DFT results

PBEsol+SOC run on La5P4As, (001) film, about 11 Å thick ({110} on the underlying cubic axes), with Ce for the outermost La finished: N(E) within ~0.2 eV of E_F = 1.930 states/eV per atom, maximum local spin moment = 0.682 Bohr magnetons, maximum absolute site-resolved orbital moment m_orb = 0.665 Bohr magnetons
GGA-PBEsol run on intermetallic TiPd8 [I4/mmm, no. 139] finished: N(E) within ~0.2 eV of E_F = 0.973 states/eV per atom
r2SCAN+D3(BJ) run on uranium technetium carbide UTcC2 [Pnma, no. 62], (001) surface plane, 11.0 Å film finished: N(E) within ~0.2 eV of E_F = 1.273 states/eV per atom
rVV10 run on VSn3S3Se5 [Pm, no. 6], free-standing 2D crystal, 1 layer finished: N(E) within ~0.2 eV of E_F = 0.276 states/eV per atom, spin polarization near the Fermi level = 54.45 %, maximum local spin moment = 0.746 Bohr magnetons
TASK run on Hf2ZrC2N [P-3m1], (10-10) surface, 8.4 Å film finished: N(E) within ~0.2 eV of E_F = 0.522 states/eV per atom
MS-B86bl run on Ni4AgS8 [F-43m], (001) surface, 4.8 Å film finished: N(E) within ~0.2 eV of E_F = 0.462 states/eV per atom
r²SCAN run on intermetallic TaCu5 [P4/mmm, no. 123], (101) surface plane, 7.8 Å film finished: N(E) within ~0.2 eV of E_F = 0.424 states/eV per atom
rMS-RPBEl run on intermetallic MgPdAuZn [F-43m, no. 216], (110) surface plane, 8.8 Å film finished: N(E) within ~0.2 eV of E_F = 0.350 states/eV per atom
GGA-PBEsol run on SrRh2Zn [R-3m], (10-10) surface, 7.6 Å film finished: N(E) within ~0.2 eV of E_F = 1.092 states/eV per atom
r²SCAN run on Ca4Mg5Sc [P4/mmm] finished: N(E) within ~0.2 eV of E_F = 0.872 states/eV per atom
r²SCAN run on CuPd6AuSn4 [P-3m1], (10-10) surface, 7.8 Å film (remark: doubtful) finished: N(E) within ~0.2 eV of E_F = 0.444 states/eV per atom
HSEsol run on barium palladium germanide BaPdGe3, slab cut parallel to the (100) plane, about 9 Å thick, with Rh for the outermost Pd finished: N(E) within ~0.2 eV of E_F = 0.501 states/eV per atom
GGA-PBEsol run on intermetallic Mg2HfPt3 [P-3m1, no. 164], (10-10) surface plane, 3.9 Å film (remark: doubtful) finished: N(E) within ~0.2 eV of E_F = 0.255 states/eV per atom
GGA-PBEsol run on intermetallic Pd2Cu7 [P-31m, no. 162] finished: N(E) within ~0.2 eV of E_F = 0.374 states/eV per atom
HISS run on intermetallic SrCa3Cu4 [P3m1, no. 156] finished: N(E) within ~0.2 eV of E_F = 0.469 states/eV per atom
GGA-PBEsol run on tantalum niobium tungsten silicide TaNbWSi6 [Fmm2, no. 42] finished: N(E) within ~0.2 eV of E_F = 0.263 states/eV per atom
GGA-PBEsol run on hafnium rhodium silicide HfRhSi, slab cut parallel to the (100) plane, about 13 Å thick, with Zr for the outermost Hf finished: N(E) within ~0.2 eV of E_F = 0.663 states/eV per atom
GGA-PBEsol run on intermetallic IrAl2 [P-62m, no. 189], (10-10) surface plane, 6.1 Å film (remark: doubtful) finished: N(E) within ~0.2 eV of E_F = 0.483 states/eV per atom
r²SCAN run on ruthenium silver oxide RuAgO4 [P-1, no. 2], (010) surface plane, 9.6 Å film finished: N(E) within ~0.2 eV of E_F = 0.323 states/eV per atom
optB88-vdW run on intermetallic Rh2In2Sn, slab cut parallel to the (10-10) plane, about 8 Å thick (on the ordered crystal's own axes), with Pb for the outermost In finished: N(E) within ~0.2 eV of E_F = 0.513 states/eV per atom
r²SCAN run on WSTe [F-43m, no. 216], (001) surface plane, 10.2 Å film finished: N(E) within ~0.2 eV of E_F = 0.550 states/eV per atom
r2SCAN+SOC run on lanthanum platinum gold silicide LaPtAuSi2 [P4/nmm, no. 129], (100) surface plane, 10.8 Å film finished: N(E) within ~0.2 eV of E_F = 0.474 states/eV per atom
r²SCAN run on gold indium tin antimonide Au4InSnSb2 [I4/mmm, no. 139], (100) surface plane, 14.1 Å film (remark: doubtful) finished: N(E) within ~0.2 eV of E_F = 0.465 states/eV per atom
LDA run on intermetallic ZrIr2In [I4/mmm, no. 139], (100) surface plane, 6.4 Å film finished: N(E) within ~0.2 eV of E_F = 0.851 states/eV per atom
HSE run on BaPt2CuGa4 [R-3m], (10-10) surface, 3.7 Å film finished: N(E) within ~0.2 eV of E_F = 0.468 states/eV per atom
OFR2 run on silver gold vanadium sulfide Ag2AuVS4 [I-42m, no. 121] finished: N(E) within ~0.2 eV of E_F = 0.161 states/eV per atom
GAM run on Ti6PtGe2 [P-62m], (10-10) surface, 18.6 Å film finished: N(E) within ~0.2 eV of E_F = 1.156 states/eV per atom
r2SCAN+rVV10 run on nickel tin arsenide Ni8SnAs2 [P-1, no. 2], (100) surface plane, 8.2 Å film finished: N(E) within ~0.2 eV of E_F = 0.784 states/eV per atom
LDA run on HfNb6Mo2, (001) film, about 9 Å thick (on the ordered crystal's own axes), with Ta for the outermost Nb finished: N(E) within ~0.2 eV of E_F = 1.009 states/eV per atom
rVV10 run on Mo3Re2S7Te3 [Cm, no. 8], free-standing 2D crystal, 2 layers finished: N(E) within ~0.2 eV of E_F = 0.202 states/eV per atom
vdW-DF3-opt1 run on lanthanum silver silicide La2AgSi, slab cut parallel to the (010) plane, about 9 Å thick (on the ordered crystal's own axes), with Au for the outermost Ag finished: N(E) within ~0.2 eV of E_F = 1.042 states/eV per atom
HISS run on AuCu5Sn6 [P-31m], (11-20) surface, 3.6 Å film (remark: doubtful) finished: N(E) within ~0.2 eV of E_F = 0.348 states/eV per atom